DFT results

When ordered GaP₀.₆As₀.₄ (R3m) is calculated with GFN1-xTB (tight binding), the V/N is 23 Å³ per atom.